When a regular O atom near the interface of amorphous SiO2 on amorphous InGaZnO4 (model 2) (2.9 Å into the amorphous SiO2 from interface 1, total charge +1, reaction: O-H → H on another O, sought towards the channel's middle) is calculated with r2SCAN (remark: one path at one site in one model; may include a change elsewhere in the stack; not checked against measurements), the ΔE_rxn is -2.21 eV. When a native P interstitial in cubic gallium phosphide (charge 0, spin 1/2, about Cs symmetry, nucleus: P with 4 Ga at 2.32 to 2.36 Å, 3.79 Å from the atom with the most spin, mean of 2 alike) is calculated with r2SCAN on HSE06 geometries (remark: the isotropic part lacks core polarization), the ³¹P Fermi contact hyperfine constant is 51.2 MHz and the b(³¹P) (A∥ = a + 2b) is 6.03 MHz. We ran rev-vdW-DF2 on the reaction Ti(N(CH3)2)(NH3)(Cp)* → Ti(NH3)(Cp)* + N(CH3)2* on N/Ti-terminated TiN(100) (remark: a lower path, on which other bonds change too, may exist) and found that its d(Ti–N) at the transition state for the bond being cleaved is 3.04 Å, its imaginary frequency of the transition state (magnitude, rigid slab) is 151 1/cm, its q_ads(TS), net Bader charge is 0.02 e and its E_ZPE(TS) − E_ZPE(IS) is -0.05 eV. We ran HSE06 on Cr on Si's site in 4H-SiC (P63mc) (4H polytype, charge 0, spin 1, on the quasi-cubic site of Si, about C3v symmetry, nucleus: C with 3 Si at 1.87 to 1.88 Å and 1 Cr at 1.94 Å, 1.94 Å from the atom with the most spin, mean of 3 alike) and found that its smallest-magnitude principal value of the ¹³C hyperfine tensor is -20.3 MHz, its middle principal component of the carbon-13 HFC tensor (ordered by magnitude) is -20.7 MHz, its principal ¹³C hyperfine coupling constant of largest magnitude is -25.5 MHz and its core polarisation term of the ¹³C isotropic HFCC is 5.07 MHz. When the aqueous cleavage of the In-O bond of In(OH)2(H2O)-OZn(OH)(H2O)2 (a cluster model of an oxide of In, Ga, Zn or Sn, such as IGZO or ITO) by F⁻ (1 M etchant, 3 more waters treated explicitly, bond from the metal to the incoming group forms first) is calculated with ωB97M-V/C-PCM//B3LYP-D4 (remark: this method missed its lab check; the change with temperature is unreliable; the metal has fewer neighbors than in many solids, so may react far more easily than its film; the metal may hold too few waters; ωB97M-V's barriers on metals are below measured ones; forms with a further bridge, which can be much lower, were left out), the log10 of the Eyring rate constant per bond (s⁻¹) at 80 °C and 1 M etchant is 7.3. When O replacing As in CuAu-I ordered As2GaIn (P-4m2) (In/Ga ordered on alternating (001) planes (real alloy mostly random), charge state +1, Cs symmetry) is calculated with r2SCAN, the d(O–Ga) at the defect (64-atom host supercell, 1 k-point) is 1.944 Å and the net spin magnetic moment is 0 Bohr magnetons. We ran rev-vdW-DF2 on Ni(tmeda) adsorbed on Ni/Si-terminated NiSi(111) (tmeda: tetramethylethylenediamine) (remark: this method missed its lab check) and found that its formation energy referenced to solid Ni and gas-phase CH4, NH3 and H2 is 3.07 eV. When Al(C2H5)Cl2* dissociation to AlCl2* + C2H5* on RuAl(100)-Al is calculated with rev-vdW-DF2 (remark: this method puts whole depositions too far uphill), the reaction energy at infinite separation of the adsorbed species is 0.67 eV.